{"compound": "Ge3Ir2S3", "space_group": "R-3", "system": "(10-11) surface", "method": "r2SCAN+rVV10", "remark": "may be polar", "surface energy [J/m^2]": 1.4}
{"compound": "ordered Hf0.5Zr0.5", "space_group": "P-6m2, hexagonal", "system": "(11-23) slab", "method": "r2SCAN", "surface energy [J/m^2]": 2.1}
{"compound": "PbMo6O12", "space_group": "R-3, rhombohedral", "system": "(01-12) slab", "method": "r2SCAN", "surface energy [J/m^2]": 0.6}
{"compound": "AgHg2GaSCl3", "space_group": "P-1, triclinic", "system": "(1-10) slab", "method": "r2SCAN", "remark": "perhaps lowered by a distortion", "surface energy [J/m^2]": 0.2}
{"compound": "Mg5PdSi", "space_group": "P4/mmm, tetragonal", "system": "(100) slab", "method": "r2SCAN", "surface energy [J/m^2]": 0.8}
{"compound": "LiTl2CrF6", "space_group": "P-3m1", "system": "(10-11) surface", "method": "r2SCAN", "surface energy [J/m^2]": 0.3}
{"compound": "Ti2MoC3", "space_group": "P63/mmc, hexagonal", "system": "(10-12) slab", "method": "r2SCAN", "surface energy [J/m^2]": 2.7}
{"compound": "Cu5HgSn2Te4Se4", "space_group": "P-42m", "system": "(112) surface", "method": "r2SCAN", "surface energy [J/m^2]": 0.4}
{"compound": "MnGeO4", "space_group": "P21/c, monoclinic", "system": "(011) slab", "method": "r2SCAN", "surface energy [J/m^2]": 1.2}
{"compound": "LiIrMo3O8", "space_group": "P63mc, hexagonal", "system": "(10-12) slab", "method": "r2SCAN+U", "remark": "may be polar", "surface energy [J/m^2]": 1.8}
{"compound": "Rb4O", "space_group": "I4/mmm, tetragonal", "system": "(211) slab", "method": "r2SCAN+rVV10", "surface energy [J/m^2]": 0.1}
{"compound": "La4Sn3", "space_group": "I-43d, cubic", "system": "(211) slab", "method": "r2SCAN", "surface energy [J/m^2]": 0.9}